{"formula": "PbSi3C3Sn", "case": "substitutional P impurity at the C site (site 1 of 3) in a sheet, doped with 16.7% phosphorus", "xc": "r2SCAN", "remark": "doubtful", "work function φ [eV]": 4.12}
{"formula": "PdNiSi2", "sg": "Pmn21, orthorhombic", "case": "(010)-oriented surface, 5.4-Å-thick slab", "xc": "vdW-DF2", "work function φ [eV]": 4.94}
{"formula": "MgLu", "case": "(11-20) thin film, thickness ≈ 10 Å, Y substituted for the outermost Lu", "xc": "PBE", "work function φ [eV]": 3.11}
{"formula": "CoCu2", "sg": "P-3m1, trigonal", "case": "(11-20)-oriented surface, 6.2-Å-thick slab", "xc": "PBEsol", "work function φ [eV]": 4.55}
{"formula": "CrB-type YGe", "sg": "Cmcm", "case": "(010) surface, 10.8 Å film", "xc": "PBE", "work function φ [eV]": 2.57}
{"formula": "ordered Ba0.8Sr0.2", "case": "(100) thin film, ~11 Å thick ({210} of the parent cubic lattice), outermost Ba replaced by Cs", "xc": "MS2", "work function φ [eV]": 2.05}
{"formula": "YB4", "sg": "P4/mbm, tetragonal", "case": "(100)-oriented surface, 14.0-Å-thick slab", "xc": "LDA", "work function φ [eV]": 3.99, "observed": "YB4 (phase not stated): work function = 3.45 eV (1890 K, effective work function, approximate, thermionic emission)"}
{"formula": "Ni2Cu3Al5", "sg": "Cm", "case": "(010) surface, 4.0 Å film", "xc": "PBEsol", "work function φ [eV]": 4.61}
{"formula": "Ba3Al2Si2", "sg": "Immm, orthorhombic", "case": "(010)-oriented surface, 5.1-Å-thick slab", "xc": "PBE", "work function φ [eV]": 2.16}
{"formula": "Janus PtSSe", "sg": "P3m1", "case": "sheet, 4 layers", "xc": "PBE+D3(BJ)", "work function φ [eV]": 5.58}
{"formula": "4H-Ag", "sg": "P63/mmc", "case": "(0001) surface, 11.8 Å film", "xc": "PBE+rVV10L", "work function φ [eV]": 4.59, "observed": "Ag (Fm-3m): work function = 4.7 eV (photoelectric)"}
{"formula": "WSe2", "case": "substitutional Nb impurity at the W site in a sheet, doped with 25% niobium", "xc": "LDA", "work function φ [eV]": 5.54}